DFT results

Task: estimate the vdW-DF3-opt2 result for In4C2SSe in I-4, no. 82.
Answer: volume 21.5 Å³/atom

Q: What does PET-OMat-S (machine-learned potential) give for Ga3PSb2 in P3m1, no. 156 (+4.5% shear strain between [0001] and [11-20])?
A: The lowest optical phonon at the zone centre (negative if imaginary) is 38.81 cm⁻¹.

Task: estimate the HSE result for La7In in Fm-3m, no. 225.
Answer: energy of formation -0.12 eV/atom

Task: estimate the GGA-PBEsol result for CaCu2SiS2Se2 in Fmm2, no. 42 (remark: doubtful: it relaxed to a cell whose proportions differ from the given one's by over 8%).
Answer: bulk modulus 65 GPa

Q: What does GGA-PBEsol give for Zn3Al2S5Se in R3, no. 146 (-1% biaxial strain in the (0001) plane)?
A: The volume is 20.5 Å³/atom.

Task: estimate the PBEsol+DMFT result for Pd4Ag in R-3m, no. 166.
Answer: largest lasting moment of a d shell in the paramagnet 0.148 μB, largest instantaneous moment of a d shell 0.745 μB and mass enhancement of the quasiparticles 1.253

Task: estimate the GGA-PBEsol result for Nb2V4N3 in C2, no. 5.
Answer: density of states within about 0.4 eV of the Fermi level 0.589 states/eV per atom, shear modulus (Hill average) 141.2 GPa, Young's modulus (Hill average) 362.2 GPa, highest zone-centre vibration of the computed cell 718.5 cm⁻¹, energy of mixing from Nb2N and V2N in the P-31m structure 60.04 meV/atom and Poisson's ratio (Hill average) 0.283

Q: What does rVV10 give for Hg3GeSe4 in C2?
A: The lowest optical phonon at the zone centre (negative if imaginary) is 24.08 cm⁻¹.

Task: estimate the PET-OMat-S (machine-learned potential) result for Y4RuNi3 in P4/mmm, no. 123.
Answer: elastic constant C44 29.87 GPa, Poisson's ratio (Hill average) 0.321, longitudinal speed of sound in a polycrystal 4.450 km/s, transverse speed of sound in a polycrystal 2.284 km/s and elastic Debye temperature 283.4 K

Q: What does HSEsol+SOC give for Pt2AgZn in Pmmm?
A: The calculated band gap is 0.00 eV.

Task: estimate the GGA-PBEsol result for TiMoRuPt in Ama2.
Answer: volume 14.8 Å³/atom

Q: What does HSE give for CuAl2-type In2Cu in I4/mcm, no. 140?
A: The volume is 19.9 Å³/atom.

Task: estimate the MACE-MPA-0 (machine-learned potential) result for Zr2MoAg in P4/mmm, no. 123.
Answer: energy of formation -0.09 eV/atom

Q: What does LDA give for ZrIn3 in I4/mmm, no. 139 (-1.2% biaxial strain in the (001) plane)?
A: The volume is 20.6 Å³/atom.

Task: estimate the r²SCAN result for ScRhS in F-43m, no. 216.
Answer: lattice constant a 5.897 Å, density 5.829 g/cm³, mean distance to the nearest neighbour 2.553 Å and mean distance from S to its 4 nearest neighbours 2.553 Å

Q: What does GGA-PBEsol give for Ti6O in P-31m, no. 162 (-2% uniaxial strain along [11-20]) (remark: without LO-TO splitting)?
A: The top optical phonon is 536 cm-1.

Task: estimate the GGA-PBEsol result for TaCrCoPt in P2/m, no. 10.
Answer: density of states within about 0.4 eV of the Fermi level 0.965 states/eV per atom and spin polarisation near the Fermi level 9.88 %

Q: What does LDA give for LuScAs2O8 in I-4m2, no. 119?
A: The energy of formation is -2.65 eV/atom.

Task: estimate the GGA-PBEsol result for SrNiAgZn in R3m, no. 160.
Answer: density of states within about 0.2 eV of the Fermi level 0.492 states/eV per atom and mean Fermi velocity 5.295 10⁵ m/s

Task: estimate the r²SCAN result for Mg5O2Te3 in I-4m2, no. 119.
Answer: volume 22.5 Å³/atom

Task: estimate the r²SCAN result for K3Li3P2 in R-3m, no. 166.
Answer: lowest optical phonon at the zone centre (negative if imaginary) 66.03 cm⁻¹, mean electronic relative permittivity 5.019 and long-wavelength refractive index (mean over directions) 2.240

Q: What does HISS give for Ag8Al in I4/mmm?
A: The bulk modulus is 93 GPa.

Task: estimate the GGA-PBEsol result for Y2In2Se in R-3m, no. 166.
Answer: resistivity times mean free path, ρλ (along c) 30.57 10⁻¹⁶ Ω m², Poisson's ratio (Hill average) 0.275, longitudinal speed of sound in a polycrystal 4.207 km/s, transverse speed of sound in a polycrystal 2.344 km/s and elastic Debye temperature 266.6 K

Task: estimate the r²SCAN-L result for PbCaS2 in R-3m, no. 166.
Answer: energy of formation -1.53 eV/atom